Calculated properties

Within r2SCAN, a Ga atom (bonded to 4 O; 2.25 Å from the defect) at an O vacancy (charge 0; the missing O was bonded to 1 In, 2 Ga and 1 Zn; nearest metals In at 1.6 Å, Zn at 2.0 Å, Ga at 2.3 Å, Ga at 2.5 Å and Ga at 2.8 Å) in amorphous InGaZnO4 (remark: not checked against measurements; a learned potential made the glass; with the core hole its sign may differ) is found to have an initial-state Ga 1s binding-energy shift (relative to its element's mean in the defect-free film) of 0.41 eV and an initial-state Ga 1s binding-energy shift (relative to the same atom without the defect) of 0.27 eV.
Within transition-state theory on r2SCAN+rVV10, the reaction Hf(NEtMe)4 → C12H31HfN4* + H* (by C-H scission; Hf(NEtMe)4 = tetrakis(ethylmethylamido)hafnium) at a full inhibitor layer of butylphosphonic acid (bound by BuPO3H2 → PC4H10O3* + ½ H2; 5.7 per nm²) on Ru(0001) (clean surface) (in-plane cell area 1.57 nm², pressure of the gas 10 Pa) (remark: not checked against measurements; a structure isn't fully relaxed; a surface atom is drawn up, over an unknown barrier; from a constrained structure, not a true saddle; its electronic state is in doubt; the inhibitors move aside, over an unknown barrier; the reference layer relaxed to a lower form; with estimated vibrations) is found to have a log10 of the prefactor of the reaction from the adsorbed state in s⁻¹ (250 °C) of 9.7 and a log10 of the rate constant of the reaction from the adsorbed state in s⁻¹ (250 °C) of -74.7.
A Ga atom (with a share of the trapped electrons; neighbours O at 1.81, 1.93 and 1.99 Å; nearest metal Ga at 2.59 Å; 1.4 Å from the defect) at an O vacancy (charge 0; the missing O was bonded to 2 Ga and 2 Zn; nearest metals Ga at 1.4 Å, Ga at 1.6 Å, Zn at 2.1 Å, Zn at 2.6 Å and Ga at 3.4 Å) in amorphous gallium-zinc oxide (2:1 Ga:Zn) was studied in r2SCAN ΔSCF (remark: not checked against measurements; a learned potential made the glass), where its core-level Ga 2p binding-energy shift (relative to its element's mean in the defect-free film) equals -0.36 eV.
Within rev-vdW-DF2, a 5-atom Ti cluster on Si(111), with one CH3 on each top Si atom (lowest form found, unreacted with the surface) (remark: the same calculation in r2SCAN+rVV10 missed its lab check; an atom lies within the surface; may include a change of the surface itself; includes the cost of raising sunken adatoms to the surface; rests on an intact structure that is metastable against reacting with the surface) is found to have a binding energy per atom against isolated adatoms (positive if bound) of 0.53 eV and an energy to detach one atom as an isolated adatom of 1.80 eV.
Al on Ga's site next to a vacancy of Ga in beta-Ga2O3 (C2/m) (charge -1, spin 1, on the Ga site with 4 O at a mean 1.84 Å and the Ga site with 4 O at a mean 1.84 Å, about C2h symmetry, nucleus: Al with 6 O at 1.91 to 1.98 Å, part of the defect, 3.73 Å from the atom with the most spin) was studied in HSE06 (remark: the isotropic part lacks core polarization), where its principal ²⁷Al hyperfine value (smallest in size) equals 0.18 MHz, its principal ²⁷Al hyperfine value (middle in size) equals -1.00 MHz and its principal ²⁷Al hyperfine value (largest in size) equals -1.01 MHz.
A kink in the step along [011] on the (100) surface of iridium (Fm-3m) (unreconstructed, from vicinal (11 -2 1), kink spacing 8.1 Å, terrace width 9.9 Å, averaged over Ir atoms with coordination number 8 (cutoff 3.25 Å)) was studied in PBEsol, where its outward displacement from the bulk site (normal to the vicinal surface) equals -0.10 Å, its mean change in its bond lengths from the bulk equals -1.5 % and its centre of its occupied d states (relative to the Fermi level) equals -2.97 eV.
the gas-phase reaction e + SnF4(CO) → SnF3(CO) + F⁺ + 2e was studied in r2SCAN-D4//ωB97X-D3(BJ) (remark: not checked against measurements), where its thermochemical threshold energy at 0 K equals 22.14 eV.
Within LAK on r2SCAN geometries, an In atom (bonded to 5 O; to 6 O without the defect; 2.69 Å from the defect) at an O vacancy (charge 0; the missing O was bonded to 1 In, 1 Ga and 2 Zn; nearest metals Ga at 1.5 Å, Zn at 1.5 Å, Zn at 2.3 Å, In at 2.7 Å and Ga at 3.4 Å) in amorphous In-Ga-Zn oxide (In:Ga:Zn = 1:3:2) (remark: such values missed their lab check, which had only other elements; a learned potential made the glass) is found to have a quadrupole coupling C_Q of ¹¹⁵In of 308 MHz.
the gas-phase reaction Ti(NMe2)4(C2H4) → Ti(NMe2)4 + C2H4 was studied in CCSD(T)//PBE0-D3(BJ) (remark: not checked against measurements; a ligand is only loosely held), where its bond dissociation enthalpy at 298 K equals 12.4 kJ/mol.
An O atom (bonded to 1 In and 3 Zn; 3.33 Å from the defect) at an O vacancy (charge 0; the missing O was bonded to 3 In and 1 Zn; nearest metals Zn at 1.8 Å, In at 2.0 Å, In at 2.5 Å, In at 2.7 Å and Zn at 2.8 Å) in amorphous indium-zinc oxide (1:1 In:Zn) was studied in HSE06 on r2SCAN geometries (remark: such values missed their lab check; a learned potential made the glass; the sign means little, as η is near 1), where its quadrupole coupling C_Q of ¹⁷O equals 1.61 MHz.
Within rev-vdW-DF2//r2SCAN+rVV10, the reaction MoOCl4 → MoOCl3* + Cl* on clean, unfunctionalized surface of amorphous HfO2 (A = 1.19 nm² per cell) (remark: not checked against measurements; one patch of a glass that a learned potential made; other bonds change too) is found to have a reaction energy (from the separated reactants to the adsorbed products) of -2.98 eV.
gaseous SnHCl3⁻ (doublet, anion of: trichlorohydridotin) was studied in ωB97X-D3(BJ), where its zero-point energy equals 0.248 eV, its lowest harmonic wavenumber equals 6 cm-1 and its highest harmonic wavenumber equals 1848 cm-1.
Within PBE0-D3(BJ), the gas-phase reaction TaCl4(StBu) → TaCl4 + StBu is found to have a Ta-S distance to the leaving ligand in the reactant of 2.314 Å, a total Wiberg-Mayer bond order to the leaving ligand of 1.24, a relaxed force constant of the bond that breaks of 217 N/m, a Bader charge on the leaving ligand in the reactant of -0.31 e and an electronic dissociation energy to unrelaxed fragments of 359 kJ/mol.
an adsorbed Os atom on Al-terminated OsAl(100) (CsCl type) (unreconstructed, termination with the lowest surface energy) was studied in PBEsol (remark: the same calculation in r2SCAN missed its lab check on pure metals' adatoms), where its migration barrier equals 1.63 eV and its activation energy of diffusion, formation plus migration (stoichiometric crystal at 300 °C) equals 3.79 eV.
the Σ9 (114)[1-10] symmetric tilt grain boundary in rock-salt TaC was studied in r2SCAN, where its radius of the largest interstitial hole, to the nearest nucleus equals 2.09 Å.
Within HSE06, Co_Zn in zinc(II) oxide (charge state +1, S = 2, approximately Cs symmetry) is found to have a net spin on all the Co atoms of 3.15 electrons, a net spin on all the O atoms of 0.80 electrons and a net spin on all the Zn atoms of 0.05 electrons.